Relaxed structures from a DFT study of these cases:
- an O vacancy with added N near the interface of amorphous HfO2 on monolayer MoS2
- an O vacancy near the interface of amorphous HfO2 on monolayer MoS2

They can include metastable forms and reference structures, such as a clean host or a free molecule. Learned potentials proposed many of the starting structures, and made any amorphous part.

A periodic cell (H8Hf46Mo16NO95S32, charge -1), relaxed in r2SCAN+rVV10:
198
Lattice="12.6898 0 0 0 10.9897 0 0 0 19.6023" pbc="T T T"
S 7.717 1.416 1.523
S 10.937 1.419 1.55
S 9.34 4.139 1.532
S 1.419 6.9 1.546
S 7.722 6.902 1.515
S 10.932 6.885 1.496
S 9.338 9.678 1.516
S 12.538 9.668 1.508
S 1.416 1.418 1.575
S 4.546 1.424 1.581
S 12.53 4.14 1.555
S 2.979 4.151 1.605
S 6.129 4.155 1.554
S 4.545 6.925 1.586
S 3.001 9.678 1.563
S 6.138 9.673 1.566
Mo 10.94 8.73 3.038
Mo 6.149 0.506 3.116
Mo 9.319 0.506 3.073
Mo 12.515 0.488 3.103
Mo 7.739 3.247 3.084
Mo 10.924 3.249 3.108
Mo 2.985 5.992 3.137
Mo 6.155 5.996 3.102
Mo 9.326 5.992 3.057
Mo 12.511 5.988 3.088
Mo 1.409 8.735 3.091
Mo 4.573 8.75 3.131
Mo 7.74 8.737 3.07
Mo 2.976 0.506 3.152
Mo 1.4 3.231 3.158
Mo 4.569 3.245 3.15
S 10.888 1.399 4.647
S 9.324 4.177 4.641
S 7.758 6.916 4.631
S 10.9 6.909 4.6
S 9.35 9.628 4.576
S 12.507 9.624 4.619
S 1.383 1.4 4.718
S 4.57 1.413 4.711
S 7.744 1.424 4.652
S 2.992 4.163 4.723
S 6.181 4.173 4.666
S 12.489 4.18 4.675
S 1.39 6.912 4.671
S 4.587 6.911 4.684
S 2.974 9.642 4.685
S 6.181 9.656 4.674
H 9.007 10.077 6.687
H 11.183 7.463 7.036
N 2.597 2.22 7.217
H 8.974 3.394 7.16
O 11.829 10.632 7.242
O 12.006 2.541 7.253
O 9.089 10.774 7.348
H 6.248 5.41 7.421
O 12.082 7.521 7.38
Hf 10.677 1.174 7.537
O 6.706 6.267 7.514
O 1.482 4.803 7.598
O 3.594 6.521 7.628
O 5.341 3.847 7.772
O 4.292 9.758 7.781
O 8.891 2.787 7.916
O 1.879 9.766 7.907
O 5.186 1.057 8.238
Hf 3.517 4.554 8.186
Hf 3.085 0.561 8.255
Hf 0.991 2.84 8.262
O 10.971 4.955 8.343
Hf 12.659 9.299 8.389
O 7.542 8.932 8.477
Hf 6.584 2.561 8.64
Hf 0.051 5.818 8.573
Hf 3.23 8.168 8.576
Hf 5.948 10.17 8.823
O 1.257 7.515 9.049
O 0.974 1.095 9.242
Hf 7.167 6.987 9.245
O 7.484 0.638 9.257
O 10.437 0.697 9.439
O 9.09 6.424 9.425
O 10.673 8.831 9.421
Hf 9.066 10.034 9.407
O 5.263 8.04 9.54
O 2.938 3.163 9.63
O 7.446 4.414 9.558
Hf 9.576 4.386 9.622
O 0.566 4.265 9.912
O 3.669 5.511 10.123
O 3.127 0.201 10.297
O 0.409 9.708 10.347
O 5.929 2.52 10.506
O 12.161 6.548 10.463
O 11.096 3.177 10.579
O 3.027 8.288 10.723
O 5.75 10.549 10.758
Hf 10.188 7.348 10.94
O 8.409 8.525 10.859
O 8.53 2.638 10.995
Hf 1.147 0.541 11.141
O 6.457 6.206 11.096
Hf 0.853 7.944 11.164
Hf 10.288 1.551 11.312
Hf 4.565 6.939 11.256
O 8.854 10.914 11.321
Hf 7.073 1.038 11.406
Hf 2.902 4.014 11.429
O 10.229 5.328 11.382
Hf 6.81 4.143 11.546
Hf 12.18 4.667 11.621
Hf 3.986 10.178 11.815
O 1.472 5.448 11.971
O 1.741 2.304 12.092
O 11.616 8.269 12.137
O 12.022 0.753 12.195
O 4.857 4.226 12.283
O 5.179 8.585 12.466
O 2.027 10.244 12.465
Hf 8.241 9.29 12.761
O 4.501 0.598 13.038
O 6.838 2.413 13.028
O 8.166 4.669 13.027
O 9.261 7.387 12.996
O 1.502 7.887 13.024
O 3.734 6.52 13.123
O 7.098 10.861 13.169
O 9.785 1.69 13.297
O 12.28 3.586 13.374
O 9.932 9.831 13.531
O 2.749 4.025 13.683
O 12.176 6.162 13.665
Hf 1.76 6.073 13.985
Hf 11.164 0.355 14.13
Hf 1.297 2.594 14.128
Hf 11.043 7.941 14.061
O 6.003 5.95 14.195
Hf 8.514 3.009 14.274
Hf 4.996 7.74 14.307
Hf 5.865 0.884 14.426
Hf 4.612 4.468 14.425
Hf 8.036 6.281 14.386
O 7.162 8.313 14.384
Hf 1.586 9.46 14.365
O 12.238 9.589 14.558
O 1.695 0.54 14.661
O 3.534 9.094 14.832
O 4.766 2.505 15.12
O 9.976 6.166 15.138
Hf 11.548 4.779 15.169
O 12.427 1.754 15.346
O 0.917 4.567 15.328
O 1.339 7.541 15.372
O 7.5 1.785 15.53
O 10.166 3.266 15.46
O 7.797 4.525 15.508
O 3.419 5.838 15.466
O 5.688 10.311 15.665
O 10.165 0.533 15.809
O 9.896 8.712 15.879
O 2.244 2.595 16.105
O 5.227 7.804 16.346
O 11.969 6.551 16.416
O 7.83 6.93 16.47
O 5.268 4.502 16.595
Hf 7.061 8.893 16.571
O 1.626 9.678 16.642
Hf 1.261 0.719 16.709
Hf 3.881 9.514 16.835
Hf 11.204 2.087 17.033
Hf 4.214 2.465 17.085
Hf 10.149 7.113 17.106
O 11.811 4.086 17.16
Hf 0.806 7.736 17.238
O 8.055 10.527 17.165
O 3.327 0.532 17.288
Hf 1.206 3.985 17.29
Hf 7.179 5.069 17.32
O 12.054 0.123 17.409
Hf 3.786 5.994 17.435
Hf 10.239 10.186 17.354
Hf 7.724 1.552 17.496
O 1.608 5.929 17.842
O 3.051 7.917 17.796
O 5.78 1.578 17.915
O 11.586 8.472 17.928
O 0.527 2.212 18.01
O 3.23 4.003 18.045
O 7.81 3.437 18.137
O 5.636 9.42 18.139
O 9.725 1.276 18.191
O 9.149 5.661 18.226
O 8.933 8.506 18.255
O 5.653 6.103 18.506
H 5.837 10.278 18.543
H 9.523 4.872 18.635
H 5.813 6.916 19
H 8.808 8.332 19.193

A periodic cell (H8Hf46Mo16NO95S32, charge +1), relaxed in r2SCAN+rVV10:
198
Lattice="12.6898 0 0 0 10.9897 0 0 0 19.6023" pbc="T T T"
S 7.976 1.467 1.583
S 11.232 1.46 1.629
S 0.12 4.191 1.637
S 6.386 4.216 1.628
S 9.611 4.186 1.577
S 11.21 6.945 1.553
S 1.695 6.959 1.642
S 7.974 6.958 1.573
S 0.135 9.742 1.619
S 6.392 9.731 1.633
S 9.614 9.723 1.56
S 4.809 1.487 1.68
S 3.254 4.218 1.71
S 4.806 6.989 1.684
S 3.264 9.737 1.67
S 1.688 1.479 1.758
Mo 9.588 0.554 3.12
Mo 8.01 3.304 3.137
Mo 9.588 6.044 3.099
Mo 8.012 8.793 3.127
Mo 11.211 8.786 3.107
Mo 6.423 0.564 3.195
Mo 4.848 3.309 3.244
Mo 11.186 3.301 3.17
Mo 0.083 6.039 3.162
Mo 3.256 6.056 3.247
Mo 6.426 6.055 3.181
Mo 1.677 8.79 3.197
Mo 4.841 8.808 3.225
Mo 0.085 0.536 3.257
Mo 3.276 0.554 3.281
Mo 1.677 3.323 3.282
S 11.145 6.956 4.642
S 9.62 9.683 4.633
S 8.029 1.486 4.703
S 11.117 1.461 4.713
S 6.474 4.231 4.742
S 9.588 4.237 4.692
S 8.039 6.973 4.692
S 0.074 9.656 4.733
S 6.466 9.711 4.747
S 4.878 1.475 4.803
S 0.033 4.242 4.755
S 3.279 4.24 4.833
S 1.637 6.963 4.765
S 4.871 6.972 4.777
S 3.248 9.684 4.791
S 1.719 1.494 4.905
N 1.88 1.593 6.449
H 8.879 10.055 6.693
H 11.083 7.414 7.05
H 8.866 3.421 7.135
O 11.681 10.661 7.217
O 11.775 2.619 7.323
O 8.936 10.758 7.349
H 6.222 5.441 7.389
O 11.982 7.511 7.386
Hf 10.501 1.182 7.521
O 1.422 4.775 7.528
O 6.627 6.32 7.515
O 3.465 6.643 7.598
O 5.27 3.937 7.715
O 4.156 9.87 7.814
O 8.774 2.827 7.902
O 1.754 9.82 7.915
Hf 3.491 4.715 8.14
Hf 2.974 0.636 8.223
O 5.066 1.135 8.152
Hf 0.8 2.894 8.226
Hf 12.525 9.324 8.34
O 10.94 5.002 8.393
O 7.414 8.958 8.497
Hf 6.488 2.624 8.619
Hf 0.007 5.859 8.557
Hf 3.098 8.276 8.572
O 2.868 2.785 8.706
Hf 5.861 10.253 8.778
O 1.145 7.559 9.028
O 7.365 0.692 9.228
O 0.873 1.143 9.18
Hf 7.062 7.02 9.257
O 10.32 0.692 9.421
O 8.985 6.41 9.428
O 10.57 8.813 9.401
Hf 8.971 10.019 9.405
O 5.12 8.026 9.516
O 7.345 4.421 9.555
Hf 9.484 4.39 9.614
O 0.582 4.169 9.866
O 3.583 5.265 10.11
O 3.006 0.162 10.212
O 0.263 9.743 10.294
O 5.804 2.541 10.48
O 11.028 3.164 10.543
O 12.131 6.499 10.473
O 2.894 8.248 10.694
O 5.63 10.57 10.709
O 8.32 8.504 10.85
Hf 10.098 7.323 10.936
O 8.439 2.651 10.972
Hf 1.012 0.519 11.084
O 6.313 6.197 11.08
Hf 0.724 7.995 11.15
Hf 4.427 6.925 11.218
Hf 10.182 1.553 11.297
O 8.742 10.915 11.296
Hf 6.965 1.046 11.382
O 10.162 5.307 11.372
Hf 6.711 4.144 11.546
Hf 2.823 3.95 11.582
Hf 12.104 4.622 11.605
Hf 3.887 10.177 11.785
O 1.723 2.274 12.021
O 1.42 5.347 11.975
O 11.519 8.267 12.109
O 11.938 0.768 12.166
O 4.77 4.179 12.325
O 5.046 8.556 12.4
O 1.902 10.217 12.394
Hf 8.151 9.281 12.75
O 4.394 0.593 13
O 6.751 2.399 13.002
O 8.072 4.664 13.011
O 9.18 7.372 12.979
O 1.406 7.852 12.988
O 3.638 6.489 13.091
O 6.972 10.836 13.121
O 9.688 1.675 13.274
O 12.213 3.54 13.333
O 9.84 9.819 13.513
O 12.089 6.127 13.627
O 2.678 3.981 13.673
Hf 1.667 6.059 13.986
Hf 11.064 0.344 14.12
Hf 1.207 2.546 14.136
Hf 10.953 7.922 14.058
O 5.911 5.937 14.186
Hf 8.422 2.999 14.267
Hf 4.912 7.73 14.273
O 7.06 8.297 14.348
Hf 1.494 9.438 14.333
Hf 5.771 0.865 14.408
Hf 7.949 6.271 14.38
Hf 4.551 4.454 14.474
O 12.151 9.578 14.518
O 1.611 0.517 14.624
O 3.447 9.081 14.786
O 4.678 2.473 15.123
O 9.887 6.147 15.122
Hf 11.457 4.759 15.156
O 12.342 1.734 15.33
O 0.827 4.532 15.299
O 1.248 7.527 15.342
O 10.08 3.247 15.435
O 7.407 1.757 15.501
O 7.696 4.513 15.494
O 3.313 5.802 15.456
O 5.593 10.293 15.644
O 10.079 0.521 15.798
O 9.84 8.69 15.861
O 2.149 2.568 16.079
O 5.122 7.787 16.311
O 11.884 6.536 16.379
O 7.744 6.926 16.459
O 5.18 4.49 16.584
Hf 6.953 8.878 16.571
O 1.542 9.654 16.602
Hf 1.172 0.692 16.695
Hf 3.784 9.485 16.811
Hf 11.117 2.064 17.03
Hf 4.126 2.423 17.09
O 11.724 4.067 17.141
Hf 10.072 7.098 17.1
O 7.971 10.499 17.132
Hf 0.718 7.715 17.223
O 3.235 0.507 17.276
Hf 1.115 3.96 17.279
Hf 7.103 5.055 17.321
O 11.973 0.097 17.384
Hf 3.689 5.966 17.434
Hf 10.158 10.164 17.353
Hf 7.645 1.526 17.473
O 1.512 5.905 17.825
O 2.955 7.893 17.774
O 5.705 1.557 17.905
O 11.52 8.444 17.918
O 0.441 2.185 17.994
O 3.135 3.97 18.033
O 7.746 3.412 18.102
O 5.535 9.393 18.129
O 9.647 1.238 18.184
O 9.061 5.652 18.222
O 8.877 8.505 18.262
O 5.554 6.065 18.5
H 9.439 4.871 18.645
H 5.731 10.239 18.558
H 5.699 6.836 19.063
H 8.767 8.302 19.198

A periodic cell (H8Hf46Mo16NO95S32, charge +4, net moment 1 μB), relaxed in r2SCAN+rVV10:
198
Lattice="12.6898 0 0 0 10.9897 0 0 0 19.6023" pbc="T T T"
S 11.205 6.878 1.531
S 9.612 9.649 1.541
S 4.822 1.41 1.641
S 7.978 1.392 1.555
S 11.22 1.382 1.579
S 0.121 4.132 1.591
S 6.384 4.144 1.602
S 9.604 4.12 1.551
S 1.695 6.893 1.615
S 7.975 6.882 1.562
S 3.271 9.646 1.628
S 6.399 9.646 1.613
S 0.122 9.668 1.58
S 1.686 1.405 1.713
S 3.251 4.15 1.68
S 4.809 6.909 1.661
Mo 9.588 0.483 3.093
Mo 8.007 3.229 3.107
Mo 11.195 3.226 3.122
Mo 0.081 5.974 3.132
Mo 9.591 5.973 3.078
Mo 8.015 8.718 3.109
Mo 11.206 8.715 3.084
Mo 0.063 0.469 3.199
Mo 3.288 0.458 3.22
Mo 6.425 0.483 3.163
Mo 4.843 3.228 3.208
Mo 1.653 3.261 3.231
Mo 3.253 5.989 3.218
Mo 6.42 5.978 3.159
Mo 1.676 8.728 3.162
Mo 4.844 8.727 3.2
S 11.152 6.885 4.621
S 9.62 9.619 4.614
S 8.028 1.41 4.671
S 11.127 1.398 4.67
S 6.466 4.148 4.71
S 0.032 4.168 4.715
S 9.597 4.154 4.653
S 1.635 6.902 4.728
S 8.037 6.894 4.667
S 0.065 9.602 4.689
S 6.468 9.635 4.719
S 1.74 1.395 4.805
S 4.876 1.391 4.76
S 3.269 4.166 4.787
S 4.868 6.894 4.751
S 3.252 9.611 4.754
N 1.801 1.452 6.359
H 8.923 10.035 6.728
H 11.032 7.453 7.127
H 8.899 3.432 7.157
O 11.702 10.671 7.19
O 11.809 2.598 7.274
H 6.248 5.451 7.399
O 11.96 7.543 7.375
O 8.963 10.766 7.354
O 1.393 4.812 7.524
O 6.67 6.327 7.498
Hf 10.515 1.188 7.552
O 3.463 6.657 7.565
O 5.285 3.964 7.733
O 4.178 9.884 7.808
O 8.801 2.819 7.906
O 1.768 9.859 7.915
Hf 3.498 4.742 8.129
O 5.087 1.146 8.172
Hf 2.993 0.635 8.263
Hf 0.752 2.961 8.3
O 2.836 2.766 8.42
O 10.99 4.978 8.411
Hf 12.527 9.353 8.356
O 7.447 8.967 8.513
Hf 6.508 2.636 8.628
Hf 0.014 5.919 8.551
Hf 3.113 8.294 8.557
Hf 5.886 10.256 8.788
O 1.147 7.614 9.015
O 7.395 0.698 9.247
O 0.916 1.18 9.187
Hf 7.094 7.022 9.25
O 10.365 0.703 9.449
O 9.024 6.425 9.433
O 10.6 8.834 9.414
Hf 8.991 10.034 9.433
O 5.14 8.034 9.496
O 7.38 4.426 9.562
Hf 9.511 4.404 9.637
O 0.641 4.205 9.907
O 3.596 5.243 10.106
O 3.043 0.21 10.235
O 0.285 9.786 10.307
O 5.835 2.552 10.494
O 12.158 6.531 10.484
O 11.076 3.174 10.557
O 2.91 8.269 10.677
O 5.652 10.576 10.719
O 8.355 8.526 10.874
O 8.477 2.671 11.008
Hf 10.123 7.344 10.954
Hf 1.054 0.549 11.096
O 6.327 6.202 11.071
Hf 4.45 6.952 11.202
Hf 0.747 8.034 11.161
Hf 10.199 1.579 11.327
O 8.776 10.937 11.325
Hf 6.985 1.052 11.397
O 10.187 5.325 11.386
Hf 2.843 4.01 11.644
Hf 6.733 4.158 11.557
Hf 12.127 4.657 11.623
Hf 3.925 10.196 11.809
O 1.743 2.325 12.034
O 1.424 5.386 12.012
O 11.542 8.29 12.138
O 11.982 0.785 12.195
O 4.8 4.168 12.36
O 5.049 8.556 12.41
O 1.931 10.238 12.399
Hf 8.189 9.302 12.777
O 4.418 0.606 13.028
O 6.788 2.401 13.029
O 8.099 4.675 13.02
O 9.208 7.394 13.006
O 1.435 7.882 13.001
O 3.65 6.481 13.061
O 6.987 10.839 13.133
O 9.747 1.672 13.331
O 12.217 3.582 13.361
O 12.103 6.156 13.646
O 9.875 9.855 13.567
O 2.693 4.02 13.721
Hf 1.696 6.096 14.007
Hf 11.173 0.337 14.085
Hf 1.208 2.6 14.14
Hf 10.976 7.928 14.085
O 5.928 5.944 14.189
Hf 8.441 3.01 14.276
Hf 4.908 7.718 14.28
Hf 1.532 9.455 14.338
Hf 5.803 0.88 14.428
Hf 7.957 6.278 14.378
O 7.067 8.306 14.355
Hf 4.583 4.461 14.486
O 1.591 0.556 14.607
O 12.184 9.568 14.552
O 3.478 9.121 14.804
O 4.713 2.489 15.148
O 9.887 6.149 15.144
Hf 11.475 4.794 15.162
O 12.348 1.794 15.346
O 0.843 4.579 15.335
O 3.372 5.875 15.447
O 1.296 7.564 15.365
O 7.467 1.747 15.536
O 10.093 3.264 15.485
O 7.69 4.506 15.501
O 5.633 10.33 15.688
O 10.22 0.471 15.874
O 9.744 8.719 15.919
O 2.161 2.606 16.095
O 11.874 6.643 16.339
O 5.151 7.815 16.317
O 7.745 6.911 16.457
O 5.176 4.497 16.618
Hf 6.984 8.88 16.555
O 1.543 9.707 16.625
Hf 1.235 0.745 16.657
Hf 3.825 9.517 16.826
Hf 11.102 2.151 17.041
Hf 4.15 2.475 17.109
Hf 10.04 7.095 17.107
O 11.734 4.139 17.178
Hf 0.717 7.766 17.222
O 7.982 10.527 17.192
O 11.898 0.119 17.254
O 3.259 0.546 17.259
Hf 1.119 3.994 17.303
Hf 7.098 5.071 17.323
Hf 3.694 6.011 17.436
Hf 10.054 10.124 17.446
Hf 7.633 1.564 17.519
O 1.498 5.951 17.81
O 2.966 7.931 17.784
O 5.701 1.604 17.961
O 0.41 2.164 17.981
O 11.456 8.493 17.96
O 7.761 3.443 18.137
O 3.124 4.016 18.053
O 5.568 9.379 18.149
O 9.657 1.269 18.2
O 9.051 5.673 18.261
O 8.784 8.467 18.285
O 5.564 6.133 18.5
H 9.421 4.868 18.643
H 5.782 10.217 18.584
H 5.723 7.001 18.896
H 8.624 8.186 19.192

A periodic cell (H8Hf46Mo16NO95S32, net moment 1 μB), relaxed in r2SCAN+rVV10:
198
Lattice="12.6898 0 0 0 10.9897 0 0 0 19.6023" pbc="T T T"
S 7.787 1.469 1.512
S 11.01 1.47 1.539
S 6.202 4.211 1.544
S 9.409 4.189 1.521
S 12.598 4.195 1.541
S 10.999 6.938 1.483
S 1.488 6.955 1.536
S 7.788 6.953 1.505
S 3.072 9.729 1.55
S 9.409 9.731 1.497
S 12.609 9.726 1.5
S 1.483 1.473 1.573
S 4.621 1.479 1.568
S 3.053 4.214 1.594
S 4.616 6.981 1.581
S 6.209 9.727 1.554
Mo 9.393 6.043 3.045
Mo 11.009 8.785 3.024
Mo 12.581 0.54 3.107
Mo 3.055 0.555 3.134
Mo 6.222 0.559 3.107
Mo 9.39 0.557 3.059
Mo 1.469 3.297 3.144
Mo 4.642 3.302 3.136
Mo 7.809 3.3 3.074
Mo 10.993 3.301 3.096
Mo 6.224 6.05 3.095
Mo 12.578 6.041 3.076
Mo 3.054 6.052 3.132
Mo 1.479 8.79 3.08
Mo 4.644 8.804 3.122
Mo 7.812 8.79 3.057
S 7.818 1.476 4.639
S 10.95 1.452 4.636
S 9.394 4.23 4.631
S 7.829 6.97 4.622
S 10.965 6.962 4.583
S 9.422 9.681 4.564
S 12.575 9.673 4.612
S 1.456 1.455 4.695
S 4.647 1.466 4.691
S 3.064 4.227 4.706
S 6.251 4.225 4.658
S 12.556 4.234 4.664
S 1.453 6.968 4.661
S 4.658 6.968 4.678
S 3.046 9.697 4.672
S 6.254 9.708 4.663
H 8.992 10.064 6.691
H 11.163 7.478 7
H 8.952 3.396 7.164
O 11.793 10.633 7.229
O 12.004 2.525 7.298
O 9.059 10.764 7.349
N 2.664 2.385 7.365
H 6.234 5.398 7.418
O 12.053 7.532 7.369
Hf 10.636 1.171 7.537
O 6.689 6.257 7.509
O 1.411 4.802 7.614
O 3.546 6.519 7.604
O 5.323 3.852 7.775
O 4.245 9.771 7.824
O 8.877 2.778 7.912
O 1.851 9.795 7.92
Hf 3.484 4.549 8.149
Hf 3.062 0.526 8.33
O 5.142 1.048 8.26
Hf 0.885 2.894 8.408
O 10.962 4.938 8.36
Hf 12.617 9.309 8.39
O 7.516 8.922 8.486
Hf 6.557 2.559 8.646
Hf 0.008 5.858 8.57
Hf 3.198 8.153 8.58
Hf 5.929 10.161 8.839
O 1.219 7.539 9.041
O 0.976 1.081 9.247
Hf 7.143 6.974 9.242
O 7.455 0.628 9.256
O 10.418 0.693 9.435
O 9.069 6.408 9.43
O 10.653 8.824 9.416
Hf 9.044 10.024 9.412
O 5.228 8.015 9.53
O 2.909 3.101 9.583
O 7.427 4.393 9.559
Hf 9.553 4.374 9.637
O 0.554 4.27 9.943
O 3.626 5.465 10.103
O 3.116 0.169 10.307
O 0.371 9.71 10.346
O 5.906 2.507 10.51
O 12.143 6.542 10.474
O 11.091 3.165 10.585
O 2.997 8.254 10.722
O 5.73 10.532 10.77
Hf 10.163 7.337 10.949
O 8.391 8.515 10.861
O 8.516 2.628 10.996
O 6.428 6.187 11.085
Hf 1.111 0.51 11.167
Hf 4.529 6.896 11.25
Hf 0.821 7.949 11.171
Hf 10.267 1.541 11.321
O 8.836 10.905 11.32
Hf 7.056 1.028 11.413
Hf 2.872 3.976 11.427
O 10.205 5.318 11.391
Hf 6.784 4.132 11.55
Hf 12.149 4.667 11.663
Hf 3.98 10.14 11.841
O 1.458 5.409 11.98
O 1.721 2.279 12.081
O 11.589 8.264 12.14
O 12.001 0.734 12.2
O 4.822 4.219 12.265
O 5.161 8.547 12.454
O 2.003 10.21 12.457
Hf 8.217 9.273 12.767
O 6.81 2.402 13.029
O 8.146 4.651 13.026
O 9.239 7.37 12.996
O 1.468 7.86 13.026
O 4.474 0.569 13.05
O 3.706 6.503 13.119
O 7.076 10.847 13.169
O 9.764 1.671 13.299
O 12.253 3.55 13.379
O 9.906 9.812 13.539
O 12.141 6.124 13.638
O 2.735 3.991 13.67
Hf 1.746 6.048 13.986
Hf 11.137 0.334 14.144
Hf 1.277 2.568 14.135
Hf 11.019 7.92 14.069
O 5.98 5.921 14.182
Hf 8.492 2.992 14.28
Hf 4.976 7.711 14.305
Hf 5.847 0.862 14.437
Hf 4.594 4.439 14.427
Hf 8.013 6.261 14.387
O 7.136 8.291 14.381
Hf 1.562 9.432 14.371
O 12.214 9.567 14.562
O 1.669 0.517 14.654
O 3.519 9.077 14.817
O 4.744 2.479 15.122
O 9.952 6.142 15.136
Hf 11.523 4.755 15.171
O 0.896 4.543 15.32
O 12.406 1.732 15.353
O 1.325 7.515 15.37
O 7.48 1.762 15.53
O 10.143 3.245 15.465
O 7.771 4.505 15.507
O 3.399 5.807 15.46
O 5.668 10.289 15.673
O 10.142 0.514 15.82
O 9.876 8.692 15.883
O 2.222 2.571 16.102
O 5.202 7.778 16.34
O 11.947 6.542 16.391
O 7.806 6.909 16.468
O 5.246 4.479 16.593
Hf 7.04 8.871 16.576
O 1.607 9.654 16.634
Hf 1.239 0.696 16.71
Hf 3.861 9.49 16.831
Hf 11.184 2.066 17.043
Hf 4.194 2.44 17.089
Hf 10.129 7.091 17.105
O 11.791 4.07 17.16
Hf 0.785 7.714 17.236
O 8.035 10.503 17.17
O 3.305 0.508 17.287
Hf 1.185 3.963 17.288
Hf 7.157 5.047 17.321
O 12.035 0.099 17.413
Hf 3.764 5.969 17.432
Hf 10.219 10.163 17.367
Hf 7.707 1.53 17.499
O 1.583 5.907 17.838
O 3.029 7.894 17.792
O 5.763 1.558 17.916
O 11.569 8.444 17.933
O 0.506 2.191 18.011
O 3.207 3.979 18.045
O 7.795 3.416 18.135
O 5.614 9.384 18.142
O 9.708 1.25 18.202
O 9.126 5.642 18.226
O 8.913 8.483 18.259
O 5.628 6.085 18.504
H 9.501 4.849 18.626
H 5.816 10.238 18.553
H 5.784 6.915 18.973
H 8.777 8.274 19.189
